DFT results

crystal	space group	system	observed	functional	remark	result
zincblende AsGa	F4̄3m	substitutional Co on the Ga site	AsGa (F-43m): defect level above the valence band 0.16 eV (for Co, acceptor), defect level above the valence band 0.35 eV (for Co, deep acceptor, electroluminescence)	r2SCAN with HSE06 band edges	further charges may be stable	ε(0/1−) − Ev 0.19 eV; Ec − ε(0/1−) 1.17 eV
witherite (BaCO3)	Pnma	Ba migration by the vacancy mechanism, charge: 2, path: the easiest that leads in all three directions	-	r2SCAN on a learned potential's paths	-	migration energy for three-dimensional diffusion 1.56 eV
SSc₆Se₂(010) surface	P2₁/c	Sc termination above Sc and Se	-	r2SCAN meta-GGA	-	surface energy 1.32 J/m^2
Mn₃Pt(101) surface	I4/mmm	a half-occupied layer of Mn termination above Mn and Pt	-	r2SCAN meta-GGA	-	average surface stress (fxx + fyy)/2 (positive in tension) 1.6 N/m